Computed values

Calculations on half-Heusler TaIrGe (+1% biaxial strain in the (110) plane) with r2SCAN yield a frequency of the lowest Γ-point optical mode (negative values denote imaginary frequencies) of 174.2 1/cm, an ε_∞ (isotropic average) of 16.60 and a polarization-averaged long-wavelength refractive index of 4.074.